SiC (F-43m, no. 216), (110) antiphase boundary, after in-plane rigid-body translation from the ideal structure, hole concentration 2×10²⁰ cm⁻³ / r²SCAN / dilatation normal to the fault plane 0.082 Å
InP (F-43m, no. 216), (111) intrinsic stacking fault, 3% tensile strain normal to the plane, including the work done against the constant normal stress / r²SCAN / dilatation normal to the fault plane 0.01 Å / electron potential energy discontinuity at the fault, positive if higher on the cation-face side 0.023 eV